Simulation summary

slab model of the orthorhombic Pca21 ZrO2 (111) surface (free-standing, 5 cation layers), Ps along c, 1 × (F⁻ on the + face, H⁺ on the − face) adsorbed per cell of area 46 Å² by r2SCAN+rVV10 (remark: not checked against measurements) → effective CN in cation plane 1, counted from the surface toward which the polarization points 5.8, effective CN in cation plane 2, counted from the surface toward which the polarization points 6.7, effective CN in cation plane 3, counted from the surface toward which the polarization points 6.8, effective CN in cation plane 4, counted from the surface toward which the polarization points 6.7, effective CN in cation plane 5, counted from the surface toward which the polarization points 5.8
slab model of the orthorhombic Pca21 Hf0.5Zr0.5O2 (111) surface (free-standing, 5 cation layers), polar axis: c, ordering: alternate Hf and Zr planes, adsorbate loading per face: 6 H2O per 45 Å² by r2SCAN+rVV10 (remark: not checked against measurements) → effective CN in cation plane 1, counted from the surface toward which the polarization points 6.4, effective CN in cation plane 2, counted from the surface toward which the polarization points 6.5, effective CN in cation plane 3, counted from the surface toward which the polarization points 6.6, effective CN in cation plane 4, counted from the surface toward which the polarization points 6.6, effective CN in cation plane 5, counted from the surface toward which the polarization points 6.7
m-HfO2 (111) slab in vacuum (P21/c, 5 cation layers), p(2×1) cell, clean slab by r2SCAN+rVV10 (remark: not checked against measurements) → mean effective coordination number CN_eff for cation plane 1 from the top surface and its counterpart from the bottom surface 5.6, mean effective coordination number CN_eff for cation plane 2 from the top surface and its counterpart from the bottom surface 6.7, mean effective coordination number CN_eff for cation plane 3 from the top surface and its counterpart from the bottom surface 6.7